PBEsol run on monoclinic EuPO4 (P21/c, No. 14), neutral missing oxygen atom (site 4 of 4), calculated in a cell of 24 atoms finished: mean radial displacement of the defect's first coordination shell (positive outward) = 0.005 Å, maximum host-atom displacement Δr_max = 0.397 Å
LDA run on hexagonal YNiP (P63/mmc, No. 194), cobalt-for-nickel substitution, 1 out of 12 finished: mean density of states in a window of roughly ±0.4 eV centred on E_F = 0.526 states/eV per atom
PET-OMAD-S (machine-learned potential) run on Mg2PtPd3 (Cmmm), (010) surface, 18.2 Å film finished: surface energy γ = 1.4 J m⁻²
PET-MAD-S 1.6 (machine-learned potential) run on tetragonal ScPt2Ag (I4/mmm, No. 139), neutral missing scandium atom, pure-element reservoirs, 32-atom supercell finished: defect formation enthalpy ΔH_f = 4.6 eV
LDA run on monoclinic HfTiN2 (C2/m, No. 12) (remark: doubtful: it includes the strain energy of another functional's geometry) finished: heat of formation = -2.4 eV/atom
rMS-RPBEl run on rhombohedral Mg8ScPt6(0001) slab (R-3, No. 148), 10.8 Å thin film finished: electron work function = 3.2 eV
HSE06 run on hexagonal FeCo4Pt(10-10) slab (P6/mmm, No. 191), 13.8 Å thin film (remark: doubtful: the cells may be in different spin or electronic states, so their differences needn't come from the stated change) finished: magnetic moment = 1.9 μB/atom
BLYP+D3 run on monoclinic Zn3HgGe2Te8 (C2, No. 5) (remark: doubtful: the gap is so narrow that the bands may be inverted) finished: m_e* = 0.22 mₑ